Simulation summary

We ran DFT (PBEsol) on ScNi3H in Pm-3m, #221 and found that its shear elastic modulus is 76 GPa and its Young's modulus of elasticity is 199 GPa.

We ran r²SCAN+U on Ti5O8 in Cmc21 and found that its magnetic moment is 0.0 Bohr magnetons per atom.

We ran G0W0 with spin-orbit coupling on CsTaS3 in Cmc21 and found that its theoretical bandgap energy is 1.7 eV.

When La2Zn3P4 in Pmc2_1, #26 is calculated with r²SCAN+rVV10, the average volume per atom is 20 Å³ per atom.

We ran HSE06 hybrid DFT on MgBe8P6 in P2_1/m, #11 and found that its theoretical bandgap energy is 1.5 eV.

We ran r²SCAN+rVV10 on Y4CN2 in R-3m and found that its magnetic moment is 0.0 Bohr magnetons per atom.

We ran HSE06 hybrid DFT on MoSi2N4 in R3m, #160 and found that its theoretical minimum direct energy gap is 2.60 eV.

When La3CuO5 in P3m1, #156 is calculated with r2SCAN meta-GGA (remark: the magnetic order is undecided), the maximum magnetic moment on an individual atom is 0.15 Bohr magnetons, the magnetization is 0.00 T, the absolute value of the spin polarization at EF is 75 % and the E(lowest non-FM order) − E(FM) is -2 meV per magnetic atom.

We ran optB86b-vdW on SbBrCl3 in P1, #1 and found that its average volume per atom is 31 Å³ per atom.

We ran DFT (PBEsol) on the (10-10) surface of Hf4VC3As2 in P-3m1, #164 and found that its γ_surf is 2.4 J m-2.

We ran r2SCAN meta-GGA on Cr3Ni3C in Fd-3m, #227 and found that its average volume per atom is 11 Å³ per atom.

We ran r2SCAN meta-GGA on Mo2Rh15Pd in P-6m2, #187 and found that its magnetic moment is 0.0 Bohr magnetons per atom.